DFT results

Within r²SCAN+rVV10, a free-standing Hf0.5Zr0.5O2 slab (parent phase: polar orthorhombic Pca21, orientation: (111), cation layers: 5) (P along c, Hf and Zr ordered on alternate planes, F substituted for 4 O per 45 Å² on each face, 2 F per O removed) (remark: not checked against measurements; includes the effect of the field from its faces' net charge) is found to have a surface excess stress per side of the slab, parallel to the 7.14 Å cell axis (negative if compressive) of -0.28 N/m, an excess in-plane normal force per unit width per face perpendicular to the 7.14 Å cell edge (positive in tension) of 0.30 N/m and an absolute excess shear stress per surface along the 7.14 Å lattice vector of 0.24 N/m.